Calculated properties

Formula & System & Theory & Remark & Arrhenius activation energy at 250 °C, relative to the adsorbed state [eV] & log10[k(250 °C)/s⁻¹] for the adsorbed precursor state reacting & log10 of the site-normalized forward reaction rate in s⁻¹ at 250 °C, treating the reaction as irreversible \\
\hline
bare W(110) & reaction Hf(OiPr)4 → Hf(OiPr)3* + OiPr* (Hf(OiPr)4 = tetraisopropoxohafnium) at a full inhibitor layer of butanethiol (bound by BuSH → C4H9* + S* + ½ H2; 2.7 per nm²), 1.48 nm² cell, gas at 10 Pa & transition-state theory on rev-vdW-DF2//r2SCAN+rVV10 & not checked against measurements; an unconfirmed saddle; its electronic state is in doubt; the inhibitors move aside, over an unknown barrier; with estimated vibrations & 1.16 & -0.9 & -9.0 \\